Calculated properties

We ran DFT-r2SCAN on substitutional bismuth on an titanium site in a-Ti47N33O20 (mean over sites) (remark: not checked against measurements; a learned potential made the glass; other atoms move most in some hops; some hops don't start from their lowest state; only 2 sites gave a value; sites were chosen for an easy hop of the host's atom) and found that its jump barrier into an adjacent titanium vacancy is 0.27 eV.